Calculated properties

- Si0.5Ge0.5(100)-(2×1), with one H on each dimer atom, etch step H2O2(g) → H2O (near the surface, with no covalent bond to it) + O (on its neighbour Si and a further Si), with the surface's Si-Si parted (the first reaction of H2O2 near the Ge-Si back bond of (*Si)2(*SiH)GeH), near the site: one Si atom starts bonded to Si at 2.35, Ge at 2.38, Ge at 2.40, Ge at 2.41 Å, 1.22 nm² cell: r2SCAN+rVV10 (remark: one random arrangement of the alloy) O-O distance at the transition state (a bond that the reaction breaks) 1.70 Å, lower bound on the transition state's imaginary frequency 385 cm-1